monoclinic ordered W0.75Mo0.25S0.25Se1.75 (space group #6)
functional: DD-r2SCANH
calculated largest eigenvalue gap in the neighborhood of the Fermi level: 1.456 eV
calculated energy gap between occupied and unoccupied states: 1.456 eV